With r²SCAN, we obtain for the (100) face of tetragonal hafnium niobium nitride (HfNb4N5) (space group I4/m) (14.1 Å slab) a mean nearest-neighbor separation of 2.133 Å, a film thickness (nucleus to nucleus) of 13.41 Å and a smallest interatomic separation of 2.046 Å.